crystal & space group & functional & result \\
\hline
triclinic V$_{2}$CrCl$_{6}$ & P$\bar{1}$, triclinic & r2SCAN+U+rVV10 & E above hull 6 meV/atom; density 3.10 g/cm3 \\
monoclinic Zr$_{4}$PTe$_{4}$ & C2/m, monoclinic & r2SCAN+rVV10 & unscreened intraband plasma energy 2.20 eV; minimum unscreened plasma energy over polarizations 0.76 eV; energy of the lowest-lying plasmon 17.85 eV; fraction of incident sunlight absorbed by an opaque specimen 55 %; visible light transmittance of a 10 nm film 25 %; hyperbolic bandwidth 0.40 eV \\
tetragonal SnLa$_{2}$SrC & P4/mmm, tetragonal & r²SCAN & plasma frequency 1.51 eV; root-mean-square Fermi velocity 3.79 ×10⁵ m/s; λ × ρ$_{0}$ 84.8 ×10⁻¹⁶ Ω m²; lowest free-carrier plasma energy 1.38 eV; maximum plasma frequency 1.58 eV; resistivity × MFP along the best axis 78.4 ×10⁻¹⁶ Ω m² \\
rhombohedral Co$_{13}$Fe$_{4}$La$_{2}$ & R3m, rhombohedral & r²SCAN & electronic density of states at the Fermi level N(E$_{F}$) 0.79 per eV per atom \\